According to r²SCAN, the neutral V_In defect (site 4 of 5) in trigonal Au₃In₅Sn in P3m1, no. 156 (36 atoms/cell) has a density of states within about 0.4 eV of the Fermi energy of 0.349 states/eV per atom.

According to HSE06, the neutral Heᵢ defect in trigonal barium cuprate (BaCuO₂) in P3₁21, no. 152 (36-atom supercell, referenced to the pure elements) (remark: doubtful: it includes the strain energy of another functional's geometry) has a formation energy E_f of 0.48 eV.

At the HSE06 level, trigonal FeMn₂CoNi₈ in P3̄1m, no. 162 shows an average volume per atom of 11.9 Å^3/atom.

At the PBEsol level, rhombohedral PdPt₃Se₈ in R3̄, no. 148 shows a ΔHf of -0.26 eV/atom.

At the PBEsol level, α-copper(I) tetrabromoaluminate(101) (5.0 Å thick film) shows an electron affinity χ of 3.12 eV.

According to PBEsol, SrSeO4 in Cmcm has a ΔHf of -1.76 eV/atom. When SrSeO4 (P21/c) is measured, the formation enthalpy is -1143 kJ/mol (298 K).

At the r²SCAN level, the neutral Nb_W defect in orthorhombic ordered NbW₀.₅Mo₁.₅ in Cmmm, no. 65 (36 atoms/cell) shows a density of states within about 0.4 eV of the Fermi energy of 0.530 states/eV per atom.

At the HSE06 level, the Cd_Gd defect in M'-type gadolinium tantalate (1 of 4 replaced) shows a calculated max. energy gap near EF of 4.913 eV, a calculated E_LUMO − E_HOMO of 0.173 eV, a M_tot per cell of 20 Bohr magnetons and a largest local spin magnetic moment μ_spin of 6.842 Bohr magnetons.